First-principles data

r2SCAN + T-matrix and Boltzmann transport predicts that Nb on Zn's site in wurtzite ZnO in P63mc (charge +3, no free-carrier scattering, averaged over directions) (remark: this method missed its lab check on dopants that give free carriers; the defect's scattering is probably a little low; the change in the bonds probably reaches beyond the atoms calculated) has a κ_ph (T = 300 K, n_def = 1 × 10¹⁷ cm⁻³) of 48.0 W/(m K), a lattice component of the thermal conductivity at 300 K with 1 × 10¹⁸ defects per cm³ of 47.0 W/(m K), a lattice thermal conductivity at 300 K for a defect concentration of 1 × 10¹⁹ cm⁻³ of 40.8 W/(m K), a lattice thermal conductivity at 300 K for a defect concentration of 1 × 10²⁰ cm⁻³ of 23.3 W/(m K) and a κ_L at 300 K with 1 × 10²¹ defects/cm³ of 8.56 W/(m K).

RPBE//rev-vdW-DF2 gives atomic Si adlayer on Mo(110) (surface cell area 1.12 nm²) an average formation energy per adsorbed species at 0.9 per square nanometre, relative to SiH4 and H2 in the gas phase of -0.89 eV, an average formation energy per adsorbed species at 2.7 per square nanometre, relative to SiH4 and H2 in the gas phase of -0.94 eV, an average formation energy per adsorbed species at 5.3 per square nanometre, relative to SiH4 and H2 in the gas phase of -0.88 eV, an average formation energy per adsorbed species at 8.0 per square nanometre, relative to SiH4 and H2 in the gas phase of -0.79 eV, an average formation energy per adsorbed species at 10.7 per square nanometre, relative to SiH4 and H2 in the gas phase of -0.76 eV and an average formation energy per adsorbed species at 14.3 per square nanometre, relative to SiH4 and H2 in the gas phase of -0.67 eV.

rev-vdW-DF2 predicts that the reaction Al(N(CH3)2)(acac)* → Al(N(CH3)2)* + acac* on Al-terminated θ-CuAl2(001) (acac: acetylacetonate) (remark: DFT didn't follow the whole path) has an Al-O separation at the saddle point for the dissociating bond of 3.13 Å, an absolute value of the transition-state imaginary frequency, frozen slab of 34 cm-1, a q_ads(TS), net Bader charge of -2.62 e and a zero-point vibrational energy correction to the forward reaction barrier of -0.04 eV.

harmonic transition-state theory on RPBE//rev-vdW-DF2 gives the reaction BH* → B* + H* on Ir(211) precovered with 14.6 F per nm² (1.09 nm² cell) (remark: the layer rearranges into a higher form than its reference, and a lower one may exist; an adsorbed state may be short-lived; the layer has a lower arrangement that the search missed; the layer rearranges into a lower form than its reference; the products may have a lower form, or attract) a log10 of the reverse rate constant in s⁻¹ at 300 °C, per site at unit coverages of 13.1.